{"compound": "FePt3", "space_group": "P4/mmm, tetragonal", "method": "v2-sregTM", "density of states within about 0.4 eV of the Fermi level [states/eV per atom]": 0.848, "largest spin moment on one atom [μB]": 3.329, "experiment": "FePt3 (phase not stated): ordered moment = 3.3 μB (for Fe)"}